Within PBE, Sr2ZrTiO6 in Fm-3m (-1% uniaxial strain along [001]) is found to have a calculated band-gap energy of 2.39 eV.
Within PET-OMat-S (machine-learned potential), Mg3Se2Te in P-3m1, no. 164 is found to have a ΔH_f of -1.07 eV/atom.
SrTi2HfO6 in P4/mmm, no. 123 was studied in r2SCAN, where its V/N equals 11.5 A^3/atom.
MnCoPt6 in P4mm, no. 99 (+1% [100] uniaxial strain) was studied in PBEsol, where its V/N equals 14.3 A^3/atom.